compound; symmetry; theory; formation energy [eV per atom]
Bi4O7; #2; HSE06; -1.0